Computed values

According to ωB97M-V//r2SCAN+rVV10, ClF3 adsorbed on fluorinated bixbyite Y2O3(111) with 3.1 bridging F per nm² (coverage 0.52 per nm², reacted: split into F2Cl (on Y) and F (on Y), 1 Cl-F bond opened) (remark: not checked against measurements; other products may be lower) has a ΔE_ads, reactive, from the gas phase (exothermic < 0) of -4.56 eV.
At the transition-state theory on rev-vdW-DF2//r2SCAN+rVV10 level, the reaction O-Mn(C5H5)* + H2O → O-Mn(OH)* + CpH (co-reactant's ligand exchange; following O-H* + MnCp2 → O-Mn(C5H5)* + CpH; the grafted Mn is bonded to one O and one OH of the surface) on α-cristobalite SiO2(101) with 4.9 single silanols per nm² (1.63 nm² cell) (remark: r2SCAN+rVV10 missed its lab check on barriers; a lower path may exist; the products lie above the transition state; the reference surface isn't in its lowest form; the reference surface relaxed to a lower form) shows a log10 k (s⁻¹) for barrier crossing from the adsorbed state, 300 °C of 8.9 and a log10 k (s⁻¹) for barrier crossing from the adsorbed state, 400 °C of 9.4.